## gaseous W(CO)2, name: dicarbonyltungsten
PBE0-D3(BJ)//ωB97X-D3(BJ) results
remark: the singlet is spin-contaminated, so the true gap is probably about twice this
E_el(S = 0) − E_el(S = 1): 0.32 eV